Simulation summary

formula; symmetry; method; result
CrCo2Ir; Cmcm, #63; r²SCAN with spin–orbit coupling; "Cr orbital moment for magnetization along the c axis 0.009 μB; Ir orbital moment for magnetization along the c axis 0.108 μB; Ir orbital moment for magnetization along the a axis 0.123 μB"
Fe3NiPt4; Pmma, #51; r²SCAN with spin–orbit coupling; "Ni orbital moment for magnetization along the a axis 0.028 μB; Ni orbital moment for magnetization along the c axis 0.036 μB"
FeNiPd4; Cmmm, #65; r²SCAN with spin–orbit coupling; "Fe orbital moment for magnetization along the c axis 0.055 μB; Fe orbital moment for magnetization along the a axis 0.055 μB"
NiPt5; Cmmm, #65; r²SCAN with spin–orbit coupling; "Ni orbital moment for magnetization along the a axis 0.019 μB; μ_orb of Ni (spins ∥ b) 0.040 μB"
Mn2Fe; I4/mmm, #139; r²SCAN with spin–orbit coupling; "Mn orbital moment for magnetization along the c axis 0.005 μB; Fe orbital moment for magnetization along the c axis 0.048 μB; Mn orbital moment for magnetization along the a axis 0.005 μB; Fe orbital moment for magnetization along the a axis 0.049 μB"
MgHfCoRh; P4mm, #99; r²SCAN with spin–orbit coupling; "Hf orbital moment for magnetization along the c axis -0.014 μB; Hf orbital moment for magnetization along the a axis -0.015 μB; Rh orbital moment for magnetization along the a axis 0.006 μB"
Ti2TaPd9; P4/mmm, #123; r²SCAN with spin–orbit coupling; "Ti orbital moment for magnetization along the a axis 0.005 μB; Ta orbital moment for magnetization along the a axis -0.044 μB"
Hf4CoNi; I422, #97; r²SCAN with spin–orbit coupling; Co orbital moment for magnetization along the a axis 0.038 μB
Fe2Si; Pnma, #62; r²SCAN with spin–orbit coupling; "μ_orb of Si (spins ∥ b) -0.002 μB; Si orbital moment for magnetization along the c axis -0.001 μB"
YFe3CoB; P6/mmm; r²SCAN with spin–orbit coupling; "Fe orbital moment for magnetization along the c axis 0.047 μB; Fe orbital moment for magnetization along the a axis 0.045 μB"
Sc3TiCo8; R3m, #160; r²SCAN with spin–orbit coupling; "Ti orbital moment for magnetization along the c axis -0.033 μB; Ti orbital moment for magnetization along the a axis -0.033 μB"
Ba2MnPt3Sb4; P-4m2, #115; r²SCAN with spin–orbit coupling; "Mn orbital moment for magnetization along the c axis 0.012 μB; Mn orbital moment for magnetization along [110] 0.023 μB"
FeV2S4; C2/m, #12; r²SCAN with spin–orbit coupling; "orbital moment μL of Fe for spins parallel to [0.43 0 1] 0.064 μB; orbital moment μL of V for spins parallel to [0.43 0 1] -0.024 μB"
MnBrCl2; C2/m; r²SCAN with spin–orbit coupling; "orbital moment μL of Mn for spins parallel to [−0.94 0 1] 0.008 μB; orbital moment μL of Mn for spins parallel to [0.94 0 1] 0.013 μB"
Cs3PtO4; I4/mmm, #139; r²SCAN with spin–orbit coupling; "Pt orbital moment for magnetization along the c axis -0.005 μB; O orbital moment for magnetization along the c axis 0.029 μB; Pt orbital moment for magnetization along the a axis 0.162 μB"
scheelite GdTaO4; -; r²SCAN with spin–orbit coupling; "Gd orbital moment for magnetization along the c axis 0.015 μB; Gd orbital moment for magnetization along the a axis 0.014 μB"
TiFeNiSn; F-43m, #216; r²SCAN with spin–orbit coupling; "Fe orbital moment for magnetization along the c axis 0.034 μB; Fe orbital moment for magnetization along the a axis 0.036 μB"
CrTeS; P3m1, #156; r²SCAN with spin–orbit coupling; "Cr orbital moment for magnetization along the c axis -0.011 μB; Te orbital moment for magnetization along the c axis 0.011 μB; Cr orbital moment for magnetization along the a axis 0.011 μB; Te orbital moment for magnetization along the a axis 0.019 μB"
Ni2Pt4Cu3; C2/m, #12; r²SCAN with spin–orbit coupling; "μ_orb of Ni (spins ∥ b) 0.019 μB; orbital moment μL of Ni for spins parallel to [1 0 0.31] 0.036 μB"
LaFeGa6; P4/mmm, #123; r²SCAN with spin–orbit coupling; "La orbital moment for magnetization along the c axis 0.000 μB; Fe orbital moment for magnetization along the c axis 0.044 μB; La orbital moment for magnetization along the a axis -0.004 μB"
Ba3CaRu2O9; P63/mmc; r²SCAN with spin–orbit coupling; "Ru orbital moment for magnetization along the c axis -0.013 μB; Ru orbital moment for magnetization along the a axis -0.012 μB"
Mg14MnZn; P-6m2, #187; r²SCAN with spin–orbit coupling; "Mn orbital moment for magnetization along the c axis 0.016 μB; Mn orbital moment for magnetization along the a axis 0.016 μB"
MnRuPtAl; F-43m, #216; r²SCAN with spin–orbit coupling; "Mn orbital moment for magnetization along [1 −1 1] 0.028 μB; Pt orbital moment for magnetization along [1 −1 1] 0.033 μB; Mn orbital moment for magnetization along [110] 0.028 μB; Pt orbital moment for magnetization along [110] 0.031 μB"
MnRhZn6; P-6m2, #187; r²SCAN with spin–orbit coupling; "Mn orbital moment for magnetization along the c axis 0.013 μB; Mn orbital moment for magnetization along the a axis 0.003 μB"